| compound | space group | system | theory | E_strain [meV atom⁻¹] | average in-plane stress (tensile positive) [GPa] |
|---|---|---|---|---|---|
| trigonal LaYO₃ (lanthanum yttrium oxide) | P3m1 | +1% biaxial strain in the (0001) plane | GGA-PBEsol | 2.213 | 2.526 |
| monoclinic In₅GaAs₆ (indium gallium arsenide) | Cm | +3.6% biaxial strain in the (001) plane, other dimensions held | r²SCAN | 28.85 | 4.340 |
| trigonal CdHgTe₂ (cadmium mercury telluride) | P3m1 | -2% biaxial strain in the (0001) plane | PET-OMat-S+D3(BJ) (machine-learned potential) | 5.992 | -1.414 |
| SnGeSi2O8 | Cmm2 | +1.6% biaxial strain in the (100) plane, other dimensions held | rigid-ion Morse (force field) | 9.211 | 9.423 |